A (001) slab of marrite (AgPbAsS3) (10.9 Å slab) was studied in WC (remark: doubtful: it includes the strain energy of another functional's geometry), where its surface formation energy equals 0.29 J/m2. Rh4NiZnIn2 (space group P4/mmm) was studied in r2SCAN+rVV10, where its DOS within ~0.4 eV of EF equals 0.515 states/eV per atom, its spin polarization near the Fermi level equals -51.52 % and its largest on-site spin moment equals 1.145 Bohr magnetons.